DFT results

Formula & Symmetry & Case & Functional & Calculated bandgap energy [eV] \\
\hline
C6H16I2N2Pd & C2/c & under 1 GPa & vdW-DF-cx & 1.57 \\